{"formula": "amorphous Ga-Zn oxide (Ga:Zn = 5:1)", "case": "O vacancy holding one H (charge 0; as H on metal; the missing O was bonded to 3 Ga; nearest metals Ga at 1.7 Å, Ga at 1.9 Å, Ga at 2.1 Å, Ga at 3.4 Å and Ga at 3.5 Å)", "xc": "DFT (r2SCAN)", "remark": "not checked against measurements; a learned potential made the glass; it may ionize in a larger cell; this form is never the stable one in HSE06", "standard deviation of the full EPR spectrum due to In, Ga and H hyperfine splittings [mT]": 80.8, "rms EPR linewidth ΔB_rms (whole pattern, In, Ga and H hyperfine structure, top-contributing nucleus left out) [mT]": 46.0, "participation ratio (PR) of the spin density as a fraction of a roughly 170-atom cell": 0.051}
{"formula": "amorphous Al2O3 with 7.2 OH/nm²", "case": "reaction [C6H6N]* + Ru(tmm)(CO)3 → [C6H6N]Ru(tmm)(CO)2* + CO (Ru(tmm)(CO)3 = tricarbonyl(trimethylenemethane)ruthenium) at a full inhibitor layer of aniline (bound by aniline + OH* → C6H6N* + H2O; 4.5 per nm²), 10 Pa gas pressure, 1.11 nm² cell", "xc": "transition-state theory on HSE06-D3(BJ)//r²SCAN+rVV10", "remark": "not checked against measurements; from a constrained structure, not a true saddle; one patch of a glass that a learned potential made; the slab has a lower form; with estimated vibrations", "decadic logarithm of the rate coefficient in s⁻¹ for reaction out of the adsorbed state at 250 °C": -59.0}
{"formula": "an isolated pair of neutral Ag and Hg atoms", "case": "lowest electronic state found, relative to the separate atoms", "xc": "scalar-relativistic ωB97M-V", "remark": "not checked against measurements", "interatomic potential energy U(r) at r = 0.4 Å [eV]": 8321.6, "interatomic potential energy U(r) at r = 0.45 Å [eV]": 5801.4, "interatomic potential energy U(r) at r = 0.5 Å [eV]": 4173.7, "interatomic potential energy U(r) at r = 0.6 Å [eV]": 2318.4, "interatomic potential energy U(r) at r = 0.7 Å [eV]": 1338.3, "interatomic potential energy U(r) at r = 0.8 Å [eV]": 791.3}
{"formula": "hydroxylated bixbyite In2O3(111) substrate with 3.4 × 10¹⁴ bridging OH groups/cm²", "case": "S atom (in CH3O3S; bonded to 3 O and C) of the adsorbed product of the step OH* + MeSO3H → O3SMe* + H2O, adsorption density 0.56 nm⁻²", "xc": "r²SCAN ΔSCF on r²SCAN+rVV10 geometries", "remark": "not checked against measurements; the product may have lower forms", "S 2p3/2 BE shift relative to S coordinated to 3 O and one C in methanesulfonic acid (MSA) vapor [eV]": -1.56, "initial-state part of the S 2p3/2 shift (relative to S bonded to 3 O and C in gaseous MeSO3H) [eV]": -0.07, "final-state (screening) part of the S 2p3/2 shift (relative to S bonded to 3 O and C in gaseous MeSO3H) [eV]": -1.49}
{"formula": "gas-phase oxidative addition of HCl to NiCl2 to form NiHCl3", "xc": "CCSD(T)//ωB97X-D3(BJ)", "remark": "the same calculation in ωB97M-V missed its lab check on transition metals' reaction enthalpies; a species has a lower, rearranged form", "heat of reaction ΔH at 298 K [kJ mol⁻¹]": 203.4}
{"formula": "hexagonal wurtzite ZnO with 8.33% anion-site Se doping", "case": "unstrained Zn48O44Se4 supercell", "xc": "DFT (r2SCAN)", "remark": "not checked against measurements", "vL along c at constant D [km/s]": 6.31}
{"formula": "single iridium adatom on iridium (111) with lead on a quarter of the top-layer lattice sites", "xc": "RPBE", "remark": "the same calculation in r2SCAN+rVV10 missed its lab check on metal adatoms; the adatom is metastable, as it's lower once it enters or rearranges the surface; the added element's arrangement is assumed", "adsorption energy relative to the free atom (negative = bound) [eV]": -4.717}
{"formula": "(10-10)-cut slab of B4 (wurtzite, P63mc) AlN with 6 cationic layers and vacuum on both sides", "case": "(2×1) surface cell of 31 Å², 1 NH3 adsorbed per side", "xc": "r²SCAN+rVV10", "remark": "not checked against measurements; sensitive to the arrangement of H; the k-mesh can miss a band edge", "ionisation energy (mean of both faces) [eV]": 4.19, "E_vac − E_CBM averaged over both faces [eV]": 1.11, "calculated E_gap (counting any surface states) [eV]": 3.1}